Simulation summary

Task: estimate the HSE result for substitutional Ni on the Pd site in tetragonal SrMg4Pd2 (P42/mnm, No. 136) (1 in 8).
Answer: density of electronic states g(E) within roughly 0.4 eV on either side of the Fermi level 0.363 states/eV per atom

Task: estimate the OFR2 result for Li4IrO5 (I4/m).
Answer: density of electronic states g(E) within roughly 0.4 eV on either side of the Fermi level 0.492 states/eV per atom